DFT results

Q: What does harmonic transition-state theory on RPBE//rev-vdW-DF2 give for Mo((CH3)3CN)2(N(CH3)2)2* → Mo((CH3)3CN)2(N(CH3)2)* + N(CH3)2* on Mo(110) at an Al precoverage of 14.3 nm⁻² (slab area 1.75 × 10⁻¹⁴ cm² per cell) (remark: may be too fast, as any rise to the separated fragments isn't counted)?
A: The log10 of the reaction probability per collision from the gas (300 °C) is -22.4.

Q: What does harmonic transition-state theory on rev-vdW-DF2 give for the reaction CH3CH2I* → CH2CH2I* + H* on Ir(111) precovered with 11.6 F per nm² (1.03 nm² cell) (remark: this method missed its lab check on clean surfaces' barriers; any barrier to entering the layer is left out)?
A: The log10 of the reaction probability per collision from the gas (300 °C, if the layer doesn't block it) is 0.0.

Q: What does harmonic transition-state theory on r²SCAN+rVV10//rev-vdW-DF2 give for the reaction NiCp(NO)* → Ni(NO)* + (Cp)* on Ni/Si-terminated NiSi(111) precovered with 2.6 Si per nm² (slab area 1.16 × 10⁻¹⁴ cm² per cell) (remark: the same calculation in rev-vdW-DF2 missed its lab check on clean surfaces' barriers; the path may rise further; only an estimate, as no saddle converged; may be too fast, as any rise to the separated fragments isn't counted)?
A: The log10 of the reaction probability per collision from the gas (300 °C) is 0.0.

Q: What does harmonic transition-state theory on r²SCAN+rVV10//rev-vdW-DF2 give for the surface reaction Ru(CO)4(ads) → Ru(CO)3(ads) + CO(ads) on Ru(0001) at an initial CO coverage of 7.9 nm⁻² (slab area 1.02 × 10⁻¹⁴ cm² per cell) (remark: the same calculation in rev-vdW-DF2 missed its lab check on clean surfaces' barriers; only an estimate, as no saddle converged; may be too fast, as any rise to the separated fragments isn't counted)?
A: The log10 of the reaction probability per collision from the gas (300 °C, if the layer doesn't block it) is 0.0.

Q: What does harmonic transition-state theory on optB88-vdW//rev-vdW-DF2 give for the reaction RuCl4* → RuCl3* + Cl* on Ru/Si-terminated CsCl-type RuSi(110) precovered with 16.5 Ru per nm² (0.97 nm² cell) (remark: the same calculation in rev-vdW-DF2 missed its lab check on clean surfaces' barriers; the program warned about an electronic state; may be too fast, as any rise to the separated fragments isn't counted)?
A: The log10 of the reaction probability per collision from the gas (300 °C) is 0.0.

Q: What does harmonic transition-state theory on r²SCAN+rVV10//rev-vdW-DF2 give for cleavage of AlH(CH3)2* into Al(CH3)2* and H* on NiAl(110) with Al/Ni termination and 2.4 preadsorbed Cp per nm² (slab area 1.64 × 10⁻¹⁴ cm² per cell) (remark: the same calculation in rev-vdW-DF2 missed its lab check on clean surfaces' barriers; the layer rearranges into a higher form than its reference, and a lower one may exist; the search may have missed a lower arrangement of the layer; any barrier to entering the layer is left out)?
A: The log10 of the reaction probability per collision from the gas (300 °C, if the layer doesn't block it) is 0.0.

Q: What does harmonic transition-state theory on optB88-vdW//rev-vdW-DF2 give for the reaction CoCp(CO)2* → CoCp(CO)* + CO* on Si-terminated CoSi2(111) precovered with 6.1 Co per nm² (1.49 nm² cell) (remark: the same calculation in rev-vdW-DF2 missed its lab check on clean surfaces' barriers; may be too fast, as any rise to the separated fragments isn't counted)?
A: The log10 of the reaction probability per collision from the gas (300 °C) is 0.0.

Q: What does harmonic transition-state theory on optB88-vdW//rev-vdW-DF2 give for Cl loss from SiH3Cl* to give SiH3* and Cl* on the Si-terminated (112) facet of tetragonal-phase WSi2 already covered by 8.0 Cl adatoms per nm² (slab area 1.24 × 10⁻¹⁴ cm² per cell) (remark: the same calculation in rev-vdW-DF2 missed its lab check on clean surfaces' barriers; the layer has a lower arrangement that the search missed; the surface itself rearranges; may include a further rebuilding of the surface)?
A: The log10 of the reaction probability per collision from the gas (300 °C, if the layer doesn't block it) is -20.9.

Q: What does harmonic transition-state theory on rev-vdW-DF2 give for dissociation of adsorbed Si3H8 into SiH3SiH2SiH2* and H* on Si-terminated TaSi2(10-12) bearing 7.9 CH3O per nm² (slab area 1.53 × 10⁻¹⁴ cm² per cell) (remark: this method missed its lab check on clean surfaces' barriers; the layer has a lower arrangement that the search missed; the surface itself rearranges; counts from the reactant's rearranged layer; the top may be too high, as its layer is in a higher form than the reactant's; the search may have missed a lower arrangement of the layer; may include a further rebuilding of the surface; getting through the layer probably has a higher barrier)?
A: The log10 of the reaction probability per collision from the gas (300 °C, if the layer doesn't block it) is -12.8.

Q: What does harmonic transition-state theory on r²SCAN+rVV10//rev-vdW-DF2 give for H2O2(ads) → OOH(ads) + H(ads) on Rh(111) at a PF3 precoverage of 3.0 nm⁻² (slab area 1.01 × 10⁻¹⁴ cm² per cell) (remark: the same calculation in rev-vdW-DF2 missed its lab check on clean surfaces' barriers; any barrier to entering the layer is left out; only an estimate, as no saddle converged; the slab's lower magnetic state isn't used; further bonds break past the saddle)?
A: The log10 of the reaction probability per collision from the gas (300 °C, if the layer doesn't block it) is 0.0.

Q: What does harmonic transition-state theory on RPBE//rev-vdW-DF2 give for the reaction Al(CH3)2Cl* → Al(CH3)2* + Cl* on Al-terminated RuAl(100) precovered with 16.7 O per nm² (1.07 nm² cell) (remark: the layer has a lower arrangement that the search missed; the surface itself rearranges; counts from the reactant's rearranged layer; any barrier to entering the layer is left out; may be too fast, as any rise to the separated fragments isn't counted)?
A: The log10 of the reaction probability per collision from the gas (300 °C, if the layer doesn't block it) is 0.0.

Task: estimate the harmonic transition-state theory on rev-vdW-DF2 result for SiHCl3* → SiHCl2* + Cl* on the Si-terminated tetragonal MoSi2(112) surface with 8.1 CO/nm² preadsorbed (slab area 1.24 × 10⁻¹⁴ cm² per cell) (remark: this method missed its lab check on clean surfaces' barriers; the layer has a lower arrangement that the search missed; the barrier may be too high, as the path starts above the reactants' lowest state; the surface itself rearranges; counts from the reactant's rearranged layer; the top may be too high, as its layer is in a higher form than the reactant's; may include a further rebuilding of the surface; a lower path, on which other bonds change too, may exist; may be too fast, as any rise to the separated fragments isn't counted).
Answer: log10 of the reaction probability per collision from the gas (300 °C, if the layer doesn't block it) -15.0